At the harmonic transition-state theory on rev-vdW-DF2 level, the elementary step CH<sub>3</sub>NCH<sub>2</sub>* → CH<sub>3</sub>NCH* + H* at the Al/Co-terminated (110) surface of CoAl (remark: this method missed its lab check on barriers) shows a log₁₀(k_−1/s⁻¹), reverse step, per site with θ = 1 for each reacting adsorbate, T = 300 °C of 7.1 and a log10 of the reaction probability per incident gas molecule at 300 °C of 0.0.
According to harmonic transition-state theory on rev-vdW-DF2, the dissociation of Al(CH<sub>3</sub>CH(CH<sub>3</sub>)O)(CH<sub>3</sub>)<sub>2</sub>* into Al(CH<sub>3</sub>)<sub>2</sub>* and CH<sub>3</sub>CH(CH<sub>3</sub>)O* on Al-terminated Al<sub>3</sub>Ti(110) (remark: this method missed its lab check on barriers; only an estimate, as no saddle converged; a reactant or product has no intact minimum) has a log₁₀(k_−1/s⁻¹), reverse step, per site with θ = 1 for each reacting adsorbate, T = 300 °C of 10.5.